DFT results

A C atom (bonded to 3 H and C; one of 8 alike) of intact adsorbed Hf(OiPr)4 on bare (0001)-oriented ruthenium surface (areal coverage of 0.63 per square nanometer) was studied in r2SCAN ΔSCF on r2SCAN+rVV10 geometries (remark: its lab check passed, but had no case like this), where its C 1s BE (vs. E_F, one-point calibration to experiment) equals 284.49 eV.
the dissociation of adsorbed Al(CH₃)₂Cl into adsorbed Al(CH₃)Cl and CH₃ on Al-terminated Al₃Ta(110) with 7.2 preadsorbed Br atoms per nm² (surface cell area 1.4 nm²) was studied in optB88-vdW//rev-vdW-DF2 (remark: the same calculation in rev-vdW-DF2 missed its lab check on clean surfaces' barriers; the barrier may be far too high, as the path may not begin at the reactant's lowest pose; the surface itself rearranges; counts from the reactant's rearranged layer; the top may be too high, as its layer is in a higher form than the reactant's; may include a further rebuilding of the surface), where its transition-state energy relative to the gas-phase reactant equals 0.67 eV.
Within RPBE on r2SCAN geometries, diffusion of interstitial rhenium in B₂Hf in P6/mmm (remark: not checked against measurements) is found to have an E_m in the (001) plane of 2.92 eV, a 3D migration barrier of 3.17 eV, an energy of the true interstitial relative to the lowest-energy configuration, in which it occupies a host site of 2.01 eV and an activation energy for migration as a true interstitial, with no stop on a host atom's site of 1.15 eV.
Within r²SCAN, an antimony vacancy (VSb) in GaSb (charge state -1) (remark: metastable, as the same atoms form a lower defect) is found to have a mean QTAIM charge q(Ga) of 3 atoms 2.1 Å from the centre of the defect of 0.25 e, a Q_Ga (Bader, single atom at r = 2.2 Å from the defect centre) of 0.24 e, a mean QTAIM charge q(Sb) of 4 atoms 4.0 Å from the centre of the defect of -0.30 e, a mean QTAIM charge q(Sb) of 8 atoms 4.3 Å from the centre of the defect of -0.33 e and a mean QTAIM charge q(Ga) of 4 atoms 5.2 Å from the centre of the defect of 0.29 e.
F interstitial in amorphous Ga-Zn-O (Ga:Zn = 5:1) (q = -1, Ga–F–Ga bridging fluoride, bond lengths 1.94 and 1.96 Å) was studied in r²SCAN (remark: a learned potential made the glass), where its maximum harmonic wavenumber ν̃_max of the defect atoms, host held fixed equals 473 cm^-1 and its Bader charge of that F equals -0.81 e.
An In atom (neighbours O at 2.00, 2.11, 2.13, 2.30 and 2.36 Å; nearest metal Ga at 3.03 Å; 2.39 Å from the defect) at an O vacancy (charge +2; the missing O was bonded to 2 In and 2 Ga; nearest metals Ga at 2.2 Å, In at 2.4 Å, In at 2.5 Å, Ga at 3.0 Å and Ga at 3.3 Å) in amorphous phase of In-Ga-Zn-O with 2:3:1 cation stoichiometry was studied in HSE06 ΔSCF on r2SCAN geometries (remark: not checked against measurements; a learned potential made the glass; without the cell's charged background, about 0.2 eV higher per unit of positive charge), where its XPS chemical shift ΔE_b of the In 3d level relative to its mean in the defect-free film equals 0.90 eV.
Within PBEsol, the band of the S-H stretch of weakly hydrogen-bonded SH bonded to Zn (one mode per cell) on zinc-blende ZnS(110), with one H2S for each top Zn, a third of them split into SH and H (1.2 nm² cell) (remark: not checked against measurements) is found to have an infrared intensity per cell for polarization perpendicular to the surface of 8.7 km/mol.
Within HSE06, Al on Ga's site with added H near the interface of amorphous SiO2 on β-Ga2O3(-201) (2.5 Å inside β-phase Ga₂O₃ from interface #1) (remark: one site in one model; its depth differs with its charge; this method missed its lab check) is found to have a one third of the trace of the 17O hyperfine tensor A, atom with the most spin, charge state +2 of -45.8 MHz.
Within optB86b-vdW on r2SCAN geometries, zinc substituting for titanium (ZnTi) in C₂SiTi₃ in P6₃/mmc (most stable of the symmetry-inequivalent sites) (remark: not checked against measurements) is found to have a Zn impurity formation energy, referenced to bulk Zn and bulk Ti of 3.74 eV.
a free-standing (001) slab of antipolar orthorhombic (Pbca) HfO₂ with 6 cation layers (indices for (a, b, c) = (10.0, 5.2, 5.0) Å, substitutional NH on O sites, 2 per 52 Å² on each side) was studied in LDA on r2SCAN+rVV10 geometries (remark: not checked against measurements; the bare film is only metastable), where its ΔE_rxn of the bare slab with NH₃, evolving H₂O, per O exchanged for NH (negative if exothermic) equals 0.528 eV.
Within LDA + Kubo-Greenwood on PBEsol geometries, amorphous Ta36Ti24N40 (melt-quenched, atoms at rest) (remark: the same calculation in r2SCAN missed its lab check on glasses; one sample is partly crystalline; a learned potential made the glass) is found to have a resistivity at 0 K of 216 μΩ-cm.
Tin substituting for sulfur (SnS) in ordered ZnSe₀.₂₅S₀.₇₅ in P4̄3m (chemically ordered alloy) was studied in r2SCAN with HSE06 band edges (remark: an unsure finite-size correction; the host's gap may be too narrow), where its E(4+/2+) - E_VBM equals 0.46 eV and its E_CBM - E(4+/2+) equals 2.58 eV.
Within HSE06 on r2SCAN+rVV10 geometries, a bilayer of H-WSeTe (Se-W-Te from the bottom) on H-WSeTe (Te-W-Se from the bottom) in AbA BcB stacking (sites labeled bottom to top, uppercase for anions and lowercase for cations) (remark: not checked against measurements) is found to have an E_v(Γ) vs. top-surface vacuum level of -4.473 eV, a VBM weight on layer 1 from the bottom of 48 %, a VBM weight on layer 2 from the bottom of 52 %, a K-valley conduction band edge E_c relative to the vacuum level on the upper side of -3.165 eV, a fraction of the CBM state localized on layer 1 from the bottom of 100 % and a fraction of the CBM state localized on layer 2 from the bottom of 0.00 %.
An O atom (bonded to 1 In and 2 Zn; 3.84 Å from the defect) at an O vacancy (charge 0; the missing O was bonded to 1 In and 2 Zn; nearest metals Zn at 1.9 Å, Zn at 2.0 Å, Ga at 2.7 Å, In at 2.7 Å and Zn at 3.5 Å) in amorphous phase of In-Ga-Zn-O with 1:1:2 cation stoichiometry was studied in LAK on r2SCAN geometries (remark: such values missed their lab check; a learned potential made the glass), where its ¹⁷O quadrupolar coupling constant C_Q equals 4.42 MHz.
the first transition state in the aqueous cleavage of the Ge-Ge bond of Ge(OH)F2-GeH3 (a cluster model of germanium) by OH⁻ (3 further explicit waters, etchant at 1 mol/L, associative path; at this point: Ge-O forms and 2 H transfers) was studied in B3LYP-D4/C-PCM, where its distance between the central Ge and the leaving Ge equals 2.433 Å, its imaginary frequency magnitude equals 78 cm^-1, its internuclear distance of the nascent Ge–O bond equals 2.388 Å and its forming bond–leaving group bond angle equals 81 degrees.
the Al(N,N'-dimethylacetamidinate)(CH₃) fragment on Al/Ru-terminated RuAl(110) (Me-amd: N,N'-dimethylacetamidinate) was studied in rev-vdW-DF2, where its C–C bond distance in the adsorbate equals 1.49 Å.